First-principles data

- AlGa3N3P (space group #160), As(N) center, 8.33% As doping: HISS theoretical largest spacing between adjacent energy levels near the Fermi level 0.899 eV, theoretical energy gap between occupied and unoccupied states 0.899 eV
- Zn2SnRb2Te4 (space group #2), Va(Rb)× center, 27-atom host supercell: HSE06 theoretical largest spacing between adjacent energy levels near the Fermi level 0.889 eV, theoretical energy gap between occupied and unoccupied states 0.000 eV
- In2Sc3YN6 (space group #156), P(N) center (site 1 of 6), on 1 of 24 sublattice sites: r2SCAN+rVV10 theoretical largest spacing between adjacent energy levels near the Fermi level 0.671 eV, theoretical energy gap between occupied and unoccupied states 0.671 eV
- AlGa3Se4 (space group #156), I(Se) center (site 5 of 8), on 1 of 24 sublattice sites: OFR2 theoretical largest spacing between adjacent energy levels near the Fermi level 1.125 eV, theoretical energy gap between occupied and unoccupied states 0.000 eV
- PtSn3S4Se4 (space group #6), O(i)× center, 24-atom host supercell: HSE06+D3(BJ) theoretical largest spacing between adjacent energy levels near the Fermi level 1.294 eV, theoretical energy gap between occupied and unoccupied states 1.294 eV
- Na2LiScCl6 (space group R3), neutral Cl vacancy (site 1 of 2), 40-atom cell: DSH theoretical largest spacing between adjacent energy levels near the Fermi level 4.778 eV, total spin magnetic moment of the cell 1 μ_B, maximum local spin moment 0.524 μ_B
- VO3 (space group C2/m), F substituting for O (site 4 of 6), 1 in 24: HSE06+D3(BJ) theoretical largest spacing between adjacent energy levels near the Fermi level 1.345 eV, theoretical energy gap between occupied and unoccupied states 0.860 eV, total spin magnetic moment of the cell 5 μ_B, maximum local spin moment 0.666 μ_B
- La2BaTe4 (space group #63): HSE06 theoretical largest spacing between adjacent energy levels near the Fermi level 1.369 eV, theoretical energy gap between occupied and unoccupied states 1.369 eV
- CrCuGeS4 (space group #12): PBE0 theoretical largest spacing between adjacent energy levels near the Fermi level 1.388 eV, theoretical energy gap between occupied and unoccupied states 1.388 eV, maximum local spin moment 2.936 μ_B
- Sn2Sr3O7 (space group #63), Ba(Sr) center (5-fold site), on 1 of 12 sublattice sites: HISS theoretical largest spacing between adjacent energy levels near the Fermi level 5.005 eV, theoretical energy gap between occupied and unoccupied states 5.005 eV
- Fe4HfGe6 (space group #121), Ti(Hf) center, on 1 of 4 sublattice sites: HSE06 theoretical largest spacing between adjacent energy levels near the Fermi level 0.755 eV, theoretical energy gap between occupied and unoccupied states 0.755 eV
- In5P3Sb2 (space group #5), Sb(P)× center (site 1 of 2), 30-atom host supercell: DD-RSH-CAM theoretical largest spacing between adjacent energy levels near the Fermi level 0.773 eV, theoretical energy gap between occupied and unoccupied states 0.773 eV
- ZnLiPO4 (space group #82), As(P) center, on 1 of 5 sublattice sites: HSE06 theoretical largest spacing between adjacent energy levels near the Fermi level 5.876 eV, theoretical energy gap between occupied and unoccupied states 5.876 eV
- Cs3RbK2Bi2 (space group P3m1), Na substituting for Rb, 1 in 4: HSE06 theoretical largest spacing between adjacent energy levels near the Fermi level 0.408 eV, theoretical energy gap between occupied and unoccupied states 0.408 eV
- HfGa2MgO6 (space group #146), Zn(Mg) center, on 1 of 4 sublattice sites: r2SCAN theoretical largest spacing between adjacent energy levels near the Fermi level 4.056 eV, theoretical energy gap between occupied and unoccupied states 4.056 eV
- Al2In5As7 (space group #119), As(In)× center (site 1 of 3), 28-atom host supercell: r2SCAN+D3(BJ) theoretical largest spacing between adjacent energy levels near the Fermi level 0.295 eV, theoretical energy gap between occupied and unoccupied states 0.295 eV
- SnPb3SSe3 (space group #25): r2SCAN theoretical largest spacing between adjacent energy levels near the Fermi level 0.241 eV, theoretical energy gap between occupied and unoccupied states 0.241 eV
- RbKNaSb (space group F-43m), Sn substituting for Sb, 1 in 8: PBEsol theoretical largest spacing between adjacent energy levels near the Fermi level 0.348 eV, theoretical energy gap between occupied and unoccupied states 0.000 eV
- SnSiGe2 (space group #115), Pb(Si) center (site 1 of 2), on 1 of 8 sublattice sites: r2SCANh theoretical largest spacing between adjacent energy levels near the Fermi level 0.436 eV, theoretical energy gap between occupied and unoccupied states 0.436 eV
- Sr3GeO (space group Imma): SCAN+rVV10 theoretical largest spacing between adjacent energy levels near the Fermi level 0.396 eV, theoretical energy gap between occupied and unoccupied states 0.396 eV
- hexagonal ZnS: MS1 theoretical largest spacing between adjacent energy levels near the Fermi level 2.777 eV, theoretical energy gap between occupied and unoccupied states 2.777 eV; vs observed: band gap 3.91 eV (2H, 2 K, gap at Gamma)
- AlGa6P5As2 (space group #8): HSE06 theoretical largest spacing between adjacent energy levels near the Fermi level 2.109 eV, theoretical energy gap between occupied and unoccupied states 2.109 eV
- herzenbergite (SnS), Cd(Sn) center, on 1 of 16 sublattice sites: r2SCAN theoretical largest spacing between adjacent energy levels near the Fermi level 1.208 eV, theoretical energy gap between occupied and unoccupied states 1.208 eV; vs observed: undoped SnS (Pnma): band gap 1.1 eV
- AgCd2GaSe4 (space group I-42m), Al substituting for Ga, 1 in 5: HSE06 theoretical largest spacing between adjacent energy levels near the Fermi level 1.577 eV, theoretical energy gap between occupied and unoccupied states 1.577 eV; vs observed: undoped AgCd2GaSe4 (phase not stated): band gap 1.7 eV (293 K, approximate value)
- Ag3ScAs2O8 (space group #12): r2SCAN theoretical largest spacing between adjacent energy levels near the Fermi level 1.436 eV, theoretical energy gap between occupied and unoccupied states 1.436 eV
- Li3Cs2At5 (space group #12), Pb(Li) center (6-fold site), on 1 of 9 sublattice sites: B1WC theoretical largest spacing between adjacent energy levels near the Fermi level 2.401 eV, theoretical energy gap between occupied and unoccupied states 1.470 eV, total spin magnetic moment of the cell 1 μ_B, maximum local spin moment 0.302 μ_B
- TiBaO3 (space group #20): HSE06 theoretical largest spacing between adjacent energy levels near the Fermi level 3.655 eV, theoretical energy gap between occupied and unoccupied states 3.655 eV; vs observed: TiBaO3 (P4mm): band gap 3.2 eV (undoped)
- Rb2OsO2F4 (space group C2/m), neutral Os vacancy, 36-atom cell: SOGGA (remark: doubtful: the moment doesn't fit the electron count, so bands are partly filled on this k-mesh) theoretical largest spacing between adjacent energy levels near the Fermi level 0.776 eV, theoretical energy gap between occupied and unoccupied states 0.000 eV
- alpha-Ga2O3 (space group #167), P(O) center, on 1 of 24 sublattice sites: HSE06 theoretical largest spacing between adjacent energy levels near the Fermi level 1.711 eV, theoretical energy gap between occupied and unoccupied states 1.711 eV, total spin magnetic moment of the cell 1 μ_B, maximum local spin moment 0.379 μ_B; vs observed: undoped Ga2O3 (α, corundum, R-3c): band gap 5.1 eV
- Ag2ZnSiS4 (space group Pc), Mg substituting for Ag (site 1 of 2), 1 in 8: HSE06 theoretical largest spacing between adjacent energy levels near the Fermi level 2.856 eV, theoretical energy gap between occupied and unoccupied states 0.000 eV; vs observed: undoped Ag2ZnSiS4 (Pc): optical gap 3.28 eV
- Sn2Ti2ZrSe10, Va(Sn)× center in a sheet, 30-atom host supercell: r2SCAN (remark: doubtful: a missing or small moment may come from starting with too little spin, or none) theoretical largest spacing between adjacent energy levels near the Fermi level 0.449 eV, theoretical energy gap between occupied and unoccupied states 0.000 eV
- CoAsS (space group #198): r2SCAN theoretical largest spacing between adjacent energy levels near the Fermi level 1.089 eV, theoretical energy gap between occupied and unoccupied states 1.089 eV; vs observed: CoAsS (cobaltite, Pca21): band gap 0.5 eV